Simulation summary

CdIn30TcSe40S8 (#1) / r2SCAN+rVV10 / theoretical density 5.88 g cm⁻³
CaRh2B2 (#70) / r2SCAN / theoretical density 6.19 g cm⁻³ / decomposition energy ΔE_d (compound minus competing phases) -39 meV per atom / crystal binding energy relative to isolated atoms 5.77 eV per atom / Fermi-level density of states 0.16 per eV per atom
Ba6SrCuSn8O24 (Cm) / r2SCANh / theoretical density 6.92 g cm⁻³ / decomposition energy ΔE_d (compound minus competing phases) 47 meV per atom
PbBiAl2O5F (#83) / r2SCAN / theoretical density 7.10 g cm⁻³ / decomposition energy ΔE_d (compound minus competing phases) 101 meV per atom / crystal binding energy relative to isolated atoms 5.14 eV per atom
Nb4O9(O2) (#1) / r2SCAN / theoretical density 5.16 g cm⁻³ / decomposition energy ΔE_d (compound minus competing phases) 112 meV per atom / crystal binding energy relative to isolated atoms 6.38 eV per atom
rhombohedral LaGaO3 (#167) / r2SCAN+U / theoretical density 7.23 g cm⁻³ / decomposition energy ΔE_d (compound minus competing phases) -15 meV per atom [experiment: LaGaO3 (perovskite, Pnma): density 7.208 g/cm³ (from unit-cell volume)]
MgIn3 (#221) / r2SCAN+rVV10 / theoretical density 6.41 g cm⁻³ / decomposition energy ΔE_d (compound minus competing phases) 11 meV per atom / crystal binding energy relative to isolated atoms 2.51 eV per atom / Fermi-level density of states 0.32 per eV per atom
Sr6HfO8 (Fm-3m) / SCAN / theoretical density 5.37 g cm⁻³
Mg2Pt6B (#225) / r2SCAN / theoretical density 15.49 g cm⁻³ / decomposition energy ΔE_d (compound minus competing phases) -86 meV per atom / crystal binding energy relative to isolated atoms 5.56 eV per atom / Fermi-level density of states 0.47 per eV per atom
Zr3Fe4Al12 (#194) / r2SCAN / theoretical density 4.78 g cm⁻³ / decomposition energy ΔE_d (compound minus competing phases) 29 meV per atom / crystal binding energy relative to isolated atoms 4.57 eV per atom / Fermi-level density of states 0.42 per eV per atom
MnTi2O6 (#12) / r2SCAN+U / theoretical density 4.12 g cm⁻³ / decomposition energy ΔE_d (compound minus competing phases) 35 meV per atom
LiAlO2 (#33) / r2SCAN / theoretical density 2.72 g cm⁻³ / decomposition energy ΔE_d (compound minus competing phases) 8 meV per atom / crystal binding energy relative to isolated atoms 5.67 eV per atom [experiment: density 2.685 g/cm³ (β, orthorhombic)]